{"formula": "monoclinic NbW3SeS3Te4", "sg": "No. 6", "xc": "PBE+D3(BJ)", "mean interatomic distance between selenium and its 3 nearest neighbouring atoms [Å]": 2.551, "mean interatomic distance between sulfur and its 3 nearest neighbouring atoms [Å]": 2.423}
{"formula": "HfZr4N5", "sg": "Immm", "case": "(010) surface, 4.5 Å film", "xc": "vdW-DF", "WF [eV]": 2.11}